Simulation summary

At the HSE06 on r2SCAN geometries level, an H atom (neighbours In at 1.78 Å (which has 4 O), Ga at 1.94 Å (4 O); nearest O at 2.36 and 2.42 Å) at an O vacancy with one H 2.6 Å away (charge -1; as H on metal; the missing O was bonded to 3 In; the metals nearest to the vacant site are In at 1.5 Å, In at 2.0 Å, In at 2.3 Å, Ga at 3.1 Å and Zn at 3.2 Å) in amorphous indium gallium zinc oxide with an atomic ratio of In:Ga:Zn = 2:3:1 (remark: such values missed their lab check, which had only other elements; a learned potential made the glass; metals trap two of the electrons, and in HSE06 such forms are almost never as stable as charge +1) shows a quadrupolar coupling C_Q(²H) of 0.048 MHz and a quadrupolar asymmetry parameter η_Q of 0.61.
According to HSE06 on r2SCAN geometries, an H atom (of a hydroxyl; nearest O at 0.968 and 1.91 Å; its O has Ga at 1.89 Å (which has 5 O), Zn at 1.95 Å (4 O)) at interstitial H (charge +1; as a hydroxyl; nearest metals Zn at 2.4 Å, Ga at 2.4 Å, Ga at 2.6 Å, Zn at 2.6 Å and Ga at 2.8 Å) in amorphous GaZnO_x (Ga/Zn = 2/1) (remark: such values missed their lab check, which had only other elements; a learned potential made the glass; includes a lasting rearrangement of the glass) has a quadrupolar coupling C_Q(²H) of 0.283 MHz and a quadrupolar asymmetry parameter η_Q of 0.05.
According to HSE06 on r2SCAN geometries, an H atom (of a hydroxyl; nearest O at 0.997 and 1.73 Å; its O has Zn at 1.99 Å (which has 4 O), Zn at 2.15 Å (4 O), Zn at 2.18 Å (5 O)) at interstitial H (charge +1; as a hydroxyl; nearest metals Zn at 2.2 Å, Zn at 2.4 Å, Zn at 2.6 Å, Zn at 2.7 Å and In at 2.8 Å) in amorphous InZnO_x (In/Zn = 1/5) (remark: such values missed their lab check, which had only other elements; a learned potential made the glass) has a quadrupolar coupling C_Q(²H) of 0.205 MHz and a quadrupolar asymmetry parameter η_Q of 0.04.
According to LAK on r2SCAN geometries, an H atom (neighbours Zn at 1.86 Å (which has 4 O), In at 1.91 Å (5 O), Zn at 2.17 Å (4 O); nearest O at 2.52 and 2.57 Å) at interstitial H (charge -1; as H on metal; nearest metals Zn at 1.9 Å, In at 1.9 Å, Zn at 2.2 Å, Zn at 2.5 Å and Zn at 3.2 Å) in amorphous In-Ga-Zn oxide (In:Ga:Zn = 1:1:4) (remark: such values missed their lab check, which had only other elements; a learned potential made the glass; usually not the lowest form at this charge; includes a lasting rearrangement of the glass) has a quadrupolar coupling C_Q(²H) of -0.031 MHz and a quadrupolar asymmetry parameter η_Q of 0.79.
At the r2SCAN level, an H atom (of a hydroxyl; nearest O at 0.966 and 2.23 Å; its O has Zn at 1.99 Å (which has 4 O), Zn at 2.03 Å (4 O), Zn at 2.31 Å (5 O)) at an O vacancy holding two H (charge +2; as one H on metal and a hydroxyl; the missing O was bonded to 4 Zn; nearest metals Zn at 1.9 Å, Zn at 1.9 Å, Zn at 2.3 Å, Zn at 2.9 Å and Zn at 3.1 Å) in amorphous GaZnO_x (Ga/Zn = 1/5) (remark: such values missed their lab check, which had only other elements; a learned potential made the glass) shows a quadrupolar coupling C_Q(²H) of 0.305 MHz and a quadrupolar asymmetry parameter η_Q of 0.06.
At the HSE06 on r2SCAN geometries level, an H atom (of a hydroxyl; nearest O at 0.986 and 1.77 Å; its O has Ga at 2.00 Å (which has 5 O), In at 2.19 Å (5 O), In at 2.40 Å (6 O)) at interstitial H (charge +1; as a hydroxyl; nearest metals Ga at 2.5 Å, In at 2.6 Å, Ga at 2.6 Å, In at 2.7 Å and In at 2.9 Å) in amorphous In-Ga oxide (In:Ga = 1:2) (remark: such values missed their lab check, which had only other elements; a learned potential made the glass) shows a quadrupolar coupling C_Q(²H) of 0.229 MHz and a quadrupolar asymmetry parameter η_Q of 0.02.
According to LAK on r2SCAN geometries, an H atom (neighbours Zn at 1.63 Å (which has 3 O), Zn at 1.70 Å (3 O); nearest O at 2.48 and 2.68 Å) at an O vacancy holding one H (charge -1; as H on metal; the missing O was bonded to 5 Zn; nearest metals Zn at 1.8 Å, Zn at 1.9 Å, Zn at 2.1 Å, Zn at 2.2 Å and Zn at 2.3 Å) in amorphous InZnO_x (In/Zn = 1/2) (remark: such values missed their lab check, which had only other elements; a learned potential made the glass; it may ionize in a larger cell; metals trap two of the electrons, and in HSE06 such forms are almost never as stable as charge +1) has a quadrupolar coupling C_Q(²H) of 0.062 MHz and a quadrupolar asymmetry parameter η_Q of 0.60.
At the HSE06 on r2SCAN geometries level, an H atom (neighbours Zn at 1.73 Å (which has 3 O), In at 1.92 Å (5 O); nearest O at 2.58 and 2.60 Å) at interstitial H (charge -1; as H on metal; nearest metals Zn at 1.7 Å, In at 1.9 Å, In at 3.1 Å, Zn at 3.2 Å and In at 3.2 Å) in amorphous indium gallium zinc oxide with an atomic ratio of In:Ga:Zn = 4:1:1 (remark: such values missed their lab check, which had only other elements; a learned potential made the glass; usually not the lowest form at this charge) shows a quadrupolar coupling C_Q(²H) of 0.052 MHz and a quadrupolar asymmetry parameter η_Q of 0.34.
At the LAK on r2SCAN geometries level, an H atom (neighbours Zn at 1.66 Å (which has 3 O), In at 1.92 Å (5 O); nearest O at 2.33 and 2.38 Å) at an O vacancy with one H 4.1 Å away (charge -1; as H on metal; the missing O was bonded to 2 In and 2 Zn; the metals nearest to the vacant site are Zn at 1.6 Å, In at 1.8 Å, In at 2.5 Å, In at 3.1 Å and Zn at 3.3 Å) in amorphous InZnO_x (In/Zn = 1/1) (remark: such values missed their lab check, which had only other elements; a learned potential made the glass; metals trap two of the electrons, and in HSE06 such forms are almost never as stable as charge +1) shows a quadrupolar coupling C_Q(²H) of 0.072 MHz and a quadrupolar asymmetry parameter η_Q of 0.26.
According to HSE06 on r2SCAN geometries, an H atom (neighbours Zn at 1.66 Å (which has 4 O), In at 1.93 Å (5 O); nearest O at 2.39 and 2.48 Å) at an O vacancy with one H 3.0 Å away (charge -1; as H on metal; the missing O was bonded to 1 In, 1 Ga and 1 Zn; the metals nearest to the vacant site are Zn at 1.6 Å, In at 2.0 Å, Ga at 2.5 Å, Zn at 3.1 Å and Zn at 3.5 Å) in InGaZnO4 quenched into the amorphous state at 270 K ps⁻¹ (remark: such values missed their lab check, which had only other elements; a learned potential made the glass; it may ionize in a larger cell; metals trap two of the electrons, and in HSE06 such forms are almost never as stable as charge +1; includes a lasting rearrangement of the glass) has a quadrupolar coupling C_Q(²H) of -0.041 MHz and a quadrupolar asymmetry parameter η_Q of 0.62.
According to LAK on r2SCAN geometries, an H atom (neighbours Zn at 1.65 Å (which has 3 O), Zn at 1.68 Å (3 O); nearest O at 2.76 and 2.85 Å) at an O vacancy holding one H (charge +1; as H on metal; the missing O was bonded to 1 In, 1 Ga and 2 Zn; nearest metals Zn at 1.9 Å, Zn at 2.0 Å, Ga at 2.4 Å, In at 2.4 Å and Zn at 2.9 Å) in amorphous indium gallium zinc oxide with an atomic ratio of In:Ga:Zn = 1:3:6 (remark: such values missed their lab check, which had only other elements; a learned potential made the glass) has a quadrupolar coupling C_Q(²H) of 0.088 MHz and a quadrupolar asymmetry parameter η_Q of 0.09.
According to HSE06 on r2SCAN geometries, an H atom (neighbours Zn at 1.63 Å (which has 3 O), Zn at 1.65 Å (3 O); nearest O at 2.89 and 2.91 Å) at an O vacancy holding one H (charge -1; as H on metal; the missing O was bonded to 1 In and 2 Zn; nearest metals Zn at 1.9 Å, Zn at 2.0 Å, In at 2.4 Å, In at 2.7 Å and Zn at 2.8 Å) in amorphous indium gallium zinc oxide with an atomic ratio of In:Ga:Zn = 5:1:6 (remark: such values missed their lab check, which had only other elements; a learned potential made the glass; metals trap two of the electrons, and in HSE06 such forms are almost never as stable as charge +1) has a quadrupolar coupling C_Q(²H) of 0.088 MHz and a quadrupolar asymmetry parameter η_Q of 0.21.